Simulation summary

According to RPBE//r2SCAN+rVV10, the reaction HF(g) → HF(surface, split or whole) on initially clean monoclinic WO<sub>3</sub>(001) with 1.8 HF per nm² adsorbed (1.08 nm² surface cell) (remark: not checked against measurements) has an avg. reaction energy, zero to current coverage of -0.20 eV and a mean reaction energy between 0.9 nm⁻² and this coverage of -0.26 eV. According to r2SCAN+rVV10, the reaction 1/2 O2(g) → O(surface) on Ge(111), with one Cl on each top Ge atom, after adsorbing 0.8 O per nm² (1.25 nm² cell) (remark: this method missed its lab check on metals; a rebuilt layer, which a real surface needn't reach) has an avg. reaction energy, zero to current coverage of -1.58 eV. According to rev-vdW-DF2//r2SCAN+rVV10, the reaction F(g) → F(surface) on initially unpassivated iridium (100) surface with fluorine adsorbed to an areal density of 10.2 atoms/nm² (1.18 nm² surface cell) (remark: r2SCAN+rVV10 missed its lab check) has an avg. reaction energy, zero to current coverage of -3.73 eV. At the rev-vdW-DF2//r2SCAN+rVV10 level, the reaction O(surface) + 1/2 S2(g) → S(surface) + 1/2 O2(g) on initially bare α-MoO3(010), after replacing 1.5 O per nm² by S (1.29 nm² surface cell) (remark: not checked against measurements; the slab may be too thin) shows an avg. reaction energy, zero to current coverage of 1.50 eV. At the (RPA+rSE)@PBEsol//r2SCAN+rVV10 level, the reaction O(surface) + 2 HF(g) → 2 F(surface) + H2O(g) on rearranged form of fluorinated α-Al2O3(1-102), with terminal F and bridging F, after replacing 0.8 O per nm² by 2 F each (1.22 nm² surface cell) (remark: not checked against measurements; a rebuilt layer, which a real surface needn't reach) shows an avg. reaction energy, zero to current coverage of -2.04 eV. At the r2SCAN+rVV10 level, the reaction O(surface) + H2S(g) → S(surface) + H2O(g) on initially bare α-quartz SiO2(0001), closed by siloxane bridges, after replacing 1.4 O per nm² by S (1.44 nm² surface cell) (remark: not checked against measurements) shows an avg. reaction energy, zero to current coverage of 1.66 eV and a mean reaction energy between 0.7 nm⁻² and this coverage of 1.64 eV. According to r2SCAN+rVV10, the reaction HBr(g) → HBr(surface, split or whole) on initially bare 4H-SiC(11-20), after adsorbing 3.7 HBr per nm² (1.07 nm² cell) (remark: this method missed its lab check on metals) has an avg. reaction energy, zero to current coverage of -3.55 eV and a mean reaction energy between 0.9 nm⁻² and this coverage of -3.59 eV. According to HSE06//r2SCAN+rVV10, the reaction HF(g) → HF(surface, split or whole) on fluorinated monoclinic HfO2(001), with 7.6 bridging F per nm², after adsorbing 1.9 HF per nm² (1.05 nm² cell) (remark: not checked against measurements; the starting surface has a lower form) has an avg. reaction energy, zero to current coverage of -1.49 eV and a mean reaction energy between 0.9 nm⁻² and this coverage of -1.59 eV. At the rev-vdW-DF2//r2SCAN+rVV10 level, the reaction F(g) → F(surface) on initially unpassivated ruthenium (10-10) surface with fluorine adsorbed to an areal density of 8.7 atoms/nm² (0.92 nm² surface cell) (remark: r2SCAN+rVV10 missed its lab check; its electronic state is in doubt; r2SCAN+rVV10's magnetism here may be an artefact) shows an avg. reaction energy, zero to current coverage of -4.31 eV. At the RPBE//r2SCAN+rVV10 level, the reaction HI(g) → I(surface) + 1/2 H2(g) on initially unpassivated gold (100) surface with iodine adsorbed to an areal density of 5.9 atoms/nm² (1.34 nm² surface cell) (remark: r2SCAN+rVV10 missed its lab check) shows an avg. reaction energy, zero to current coverage of -0.52 eV. At the rev-vdW-DF2//r2SCAN+rVV10 level, the reaction HF(g) → HF(surface, split or whole) on initially bare Si(111), with adatoms and rest atoms (2×2), after adsorbing 2.0 HF per nm² (1.53 nm² cell) (remark: r2SCAN+rVV10 missed its lab check on metals; a rebuilt layer, which a real surface needn't reach) shows an avg. reaction energy, zero to current coverage of -2.90 eV and a mean reaction energy between 0.7 nm⁻² and this coverage of -2.94 eV. According to rev-vdW-DF2//r2SCAN+rVV10, the reaction 1/2 Br2(g) → Br(surface) on initially unpassivated rhodium (100) surface with bromine adsorbed to an areal density of 3.5 atoms/nm² (1.15 nm² surface cell) (remark: r2SCAN+rVV10 missed its lab check) has an avg. reaction energy, zero to current coverage of -2.42 eV and a mean reaction energy between 0.9 nm⁻² and this coverage of -2.40 eV. At the rev-vdW-DF2//r2SCAN+rVV10 level, the reaction HF(g) → HF(surface, split or whole) on initially bare diamond(100), with symmetric dimers (2×1), after adsorbing 1.0 HF per nm² (1.01 nm² surface cell) (remark: r2SCAN+rVV10 missed its lab check on metals; r2SCAN+rVV10's magnetism here may be an artefact) shows an avg. reaction energy, zero to current coverage of -3.06 eV. According to rev-vdW-DF2//r2SCAN+rVV10, the reaction N(surface) + 3 HBr(g) → 3 Br(surface) + NH3(g) on initially adsorbate-free β-Si<sub>3</sub>N<sub>4</sub>(0001) surface in a rearranged configuration, with N atoms replaced at an areal density of 2.0 nm⁻², each by 3 Br (1.50 nm² surface cell) (remark: not checked against measurements; a rebuilt layer, which a real surface needn't reach; its edge-sharing tetrahedra may be unusually reactive) has an avg. reaction energy, zero to current coverage of -6.85 eV and a mean reaction energy between 1.3 nm⁻² and this coverage of -7.46 eV. According to RPBE//r2SCAN+rVV10, the reaction 1/2 H2(g) → H(surface) on rutile SnO<sub>2</sub>(110), initially clean, with 9.3 adsorbed H per nm² (1.29 nm² surface cell) (remark: not checked against measurements; a rebuilt layer, which a real surface needn't reach; sensitive to the slab's thickness) has an avg. reaction energy, zero to current coverage of -0.59 eV and a mean reaction energy between 6.2 nm⁻² and this coverage of -0.30 eV. At the r2SCAN+rVV10 level, the reaction I(g) → I(surface) on initially unpassivated tungsten (110) surface with iodine adsorbed to an areal density of 1.2 atoms/nm² (0.85 nm² surface cell) (remark: this method missed its lab check) shows an avg. reaction energy, zero to current coverage of -3.80 eV. According to rev-vdW-DF2//r2SCAN+rVV10, the reaction O(surface) + 2 HCl(g) → 2 Cl(surface) + H2O(g) on Cl-substituted TiO<sub>2</sub>-terminated tetragonal SrTiO<sub>3</sub>(001), initially bare, with 2.5 O per nm² each swapped for 2 Cl (1.21 nm² surface cell) (remark: not checked against measurements) has an avg. reaction energy, zero to current coverage of -1.71 eV and a mean reaction energy between 0.8 nm⁻² and this coverage of -1.62 eV. At the r2SCAN+rVV10 level, the reaction O(g) → O(surface) on O-covered GaAs(110) at a coverage of 8.9 O atoms/nm², starting from the clean surface (1.35 nm² surface cell) (remark: this method missed its lab check on metals; a rebuilt layer, which a real surface needn't reach) shows an avg. reaction energy, zero to current coverage of -5.42 eV. According to RPBE//r2SCAN+rVV10, the reaction O(g) → O(surface) on initially bare Nb(110), after adsorbing 26.1 O per nm² (0.92 nm² cell) (remark: r2SCAN+rVV10 missed its lab check; a rebuilt layer, which a real surface needn't reach) has an avg. reaction energy, zero to current coverage of -6.68 eV. At the RPBE//r2SCAN+rVV10 level, the reaction 2 N(surface) + 3 H2O(g) → 3 O(surface) + 2 NH3(g) on initially bare GaN(10-10), after replacing 2 N by 3 O at 1.0 places per nm² (0.99 nm² surface cell) (remark: not checked against measurements) shows an avg. reaction energy, zero to current coverage of -2.70 eV. According to r2SCAN+rVV10, the reaction O(surface) + Br2(g) → 2 Br(surface) + 1/2 O2(g) on hexagonal La<sub>2</sub>O<sub>3</sub> (0001), bare before modification, with 0.8 O/nm² substituted by 2 Br each (1.20 nm² surface cell) (remark: not checked against measurements) has an avg. reaction energy, zero to current coverage of -1.42 eV. At the HSE06//r2SCAN+rVV10 level, the reaction O(surface) + F2(g) → 2 F(surface) + 1/2 O2(g) on fluorinated TiO<sub>2</sub> anatase (101) carrying 5.2 atop and 5.2 bridging F per square nanometre, after each of 0.9 O per square nanometre was replaced by 2 F (1.16 nm² surface cell) (remark: not checked against measurements; a rebuilt layer, which a real surface needn't reach) shows an avg. reaction energy, zero to current coverage of -3.39 eV. According to r2SCAN+rVV10, the reaction HCl(g) → Cl(surface) + 1/2 H2(g) on Cl-covered In<sub>0.5</sub>Ga<sub>0.5</sub>As(110) at a coverage of 11.0 Cl atoms/nm², starting from the clean surface (1.46 nm² surface cell) (remark: this method missed its lab check on metals; a rebuilt layer, which a real surface needn't reach; the alloy is an ordered stand-in) has an avg. reaction energy, zero to current coverage of -0.76 eV. According to r2SCAN+rVV10, the reaction 1/2 Br2(g) → Br(surface) on initially bare Ag(111), after adsorbing 13.9 Br per nm² (0.86 nm² cell) (remark: this method missed its lab check; a rebuilt layer, which a real surface needn't reach) has an avg. reaction energy, zero to current coverage of -1.34 eV and a mean reaction energy between 10.4 nm⁻² and this coverage of -1.05 eV.